Task: estimate the MS1 result for BaCaHf₂O₆ in Fm3̄m, #225 (remark: doubtful).
Answer: reciprocal of the direction-averaged inverse hole effective mass 1.281 m_0

Q: What does r2SCAN+rVV10 give for CoNiSi₂ in P2₁/m, #11 (remark: doubtful: it includes the strain energy of another functional's geometry)?
A: The ΔHf is -0.40 eV atom⁻¹.

Task: estimate the TASK result for SiSe₂ in Ibam, #72 (P = 2 GPa).
Answer: strong-absorption edge at α = 10 × 10⁴ cm⁻¹ 4.386 eV, reflectance at 589 nm 15.39 %, index of refraction at 589 nm 2.291, 589 nm extinction coefficient 0.000, index of refraction at 193 nm 2.619 and 193 nm extinction coefficient 1.194

Task: estimate the MN15 result for anticotunnite Li₂O (+3% isotropic strain within the (100) plane).
Answer: calculated energy band gap 8.62 eV
Experiment gives unstrained Li2O (Fm-3m) a band gap of 8.0 eV (single crystal).

Task: estimate the M06-HF result for AgC2N3 in Pnma (at 8 GPa).
Answer: calculated energy band gap 10.03 eV

Q: What does CHGNet 0.3.0 (machine-learned potential) give for Na2InBiI6 in R3 (-0.5% biaxial strain in the (0001) plane)?
A: The atomic volume is 43.6 Å³ per atom.

Task: estimate the HSE06 hybrid DFT result for InGaAl5Sb7 in R3m.
Answer: calculated minimum direct band gap 0.968 eV

Q: What does HSE06 hybrid DFT give for CdPb₄S₃Se₂ in I4/mmm, #139?
A: The atomic volume is 27.0 Å³ per atom.

Q: What does HSE12 give for RbCuCoTe2 in I-4m2?
A: The maximum local spin moment is 2.581 μ_B.

Q: What does r2SCAN+D3(BJ)-ATM give for Na₃VTe₄ in I4̄3m, #217?
A: The ΔHf is -0.72 eV atom⁻¹.

Q: What does r2SCAN+rVV10 give for AlGeTe3 in P-31m?
A: The calculated minimum direct band gap is 1.466 eV.

Q: What does HSE06 hybrid DFT give for calcite-type AlBO₃ in R3̄c, #167?
A: The calculated energy band gap is 7.95 eV.